Computed values

According to RPBE//rev-vdW-DF2, Ru2Si (Pnma) has a harmonic enthalpy of formation at 298 K of -0.378 eV/atom.
According to r2SCAN-D4//ωB97X-D3(BJ), the dissociative attachment process e + BH3(CO) → H + BH2(CO)⁻ in the gas phase (remark: not checked against measurements) has a thermochemical threshold energy at 0 K of 2.12 eV.
At the HSE06 at r2SCAN's lattice level, Al on Si's site next to Al on Si's site in alpha-quartz SiO2 (P3221) (charge -1, C1 symmetry, atom: the defect's Al, with 4 O as neighbours) shows a single-atom (Einstein) wavenumber (stiffest axis, with all other atoms held) of 598 cm-1.
According to HSE06 on r2SCAN geometries, a Zn atom (bonded to 4 O at 1.90 to 2.02 Å) in amorphous InGaZnO4 with a low mass density of 5.24 g cm⁻³ (defect-free, melt-quenched sample 7) (remark: such values missed their lab check; a learned potential made the glass) has a quadrupole coupling C_Q of ⁶⁷Zn of 18.5 MHz.
At the HSE06 (relaxed in HSE06) level, V_O in a-In-Ga-Zn-O (In:Ga:Zn = 2:1:2) (161-atom supercell, sample 1) (remark: a learned potential made the glass; not checked against measurements; the RPA puts such levels lower in energy) shows a transition level below conduction band (+2/0, between each charge's most stable site) of -0.44 eV.
At the HSE06 on r2SCAN geometries level, an In atom (bonded to 5 O; 3.83 Å from the defect) at interstitial H (charge -1; as a hydroxyl; nearest metals Ga at 2.4 Å, In at 2.6 Å, Ga at 2.9 Å, Ga at 3.0 Å and Ga at 3.1 Å) in amorphous indium gallium oxide with an atomic In:Ga ratio of 1:1 (remark: such values missed their lab check, which had only other elements; a learned potential made the glass; metals trap two of the electrons, and in HSE06 such forms are almost never as stable as charge +1; includes a lasting rearrangement of the glass) shows a quadrupole coupling C_Q of ¹¹⁵In of -164 MHz.
At the scalar-relativistic r2SCAN level, a neutral N atom interacting with a neutral Bi atom in vacuum (for the lowest-energy unrestricted determinant found) (remark: spin-contaminated, so the true ground state's may differ) shows a net number of unpaired spins (2 Å apart) of 0.00.
At the rev-vdW-DF2//r2SCAN+rVV10 level, the etch step *MoOF + *F → MoOF2(g) (the Mo is an adatom, and takes F from the terrace) on Mo(110) with 8.0 F/nm² on the terrace (A = 1.12 nm² per surface cell) (remark: not checked against measurements; a lower path may exist; other bonds change too; the open-shell product is less sure) shows an overall barrier (largest rise from any state to a later one, desorption included) of 4.16 eV.
At the DFT (r2SCAN) level, polar orthorhombic (Pca21) HfO2 with Sn on 3.12% of the cation sites and uncompensated vacancies on 1.56% of the O sites (stress-free, one quasi-random Hf31SnO63 cell, uniform polarization reversal with oxygen crossing the cation planes, through Pbcm) (remark: the same calculation in r2SCAN+rVV10 missed its lab check; real films switch at far lower fields) shows an intrinsic coercive field from the path's steepest slope (forward) of 18.6 MV/cm and an intrinsic coercive field from the path's steepest slope (backward) of 17.2 MV/cm.
At the r2SCAN-D4//ωB97X-D3(BJ) level, the gas-phase ligand-exchange reaction VOCl3 + Si2H6 → VH(O)Cl2 + SiH3SiH2Cl (remark: not checked against measurements) shows an activation enthalpy at 298 K (from separated reactants, singlet path) of 95.2 kJ/mol.
According to rev-vdW-DF2 on r2SCAN+rVV10 geometries, single Ga atom on Se-deficient freestanding monolayer GaSe, one Se atom removed from the top surface (remark: not checked against measurements; may not be converged; a trap on the path costs more to leave) has a barrier to pass through the sheet from where it lands (from above) of 2.17 eV and a barrier to pass through the sheet from where it lands (from below) of 2.02 eV.
According to harmonic transition-state theory on rev-vdW-DF2, hydrogen loss from adsorbed N2H4 (N2H4* → NH2NH* + H*) on the Ir(111) slab carrying 1.9 preadsorbed C5H4Me groups per nm² (lateral cell area: 1.61 nm²) (remark: this method missed its lab check on clean surfaces' barriers; any barrier to entering the layer is left out) has a log10 of the reaction probability per collision from the gas (300 °C, if the layer doesn't block it) of -0.1.